Simulation summary

r²SCAN+rVV10 run on monoclinic Ni2ZnTe3 in P2_1/m, monoclinic finished: bulk interlayer spacing = 6.79 angstrom, closest atomic contact between neighboring layers = 3.71 angstrom
r²SCAN+rVV10 run on triclinic C20H18N4O15P2V4 in P-1, triclinic finished: bulk interlayer spacing = 8.79 angstrom, closest atomic contact between neighboring layers = 2.30 angstrom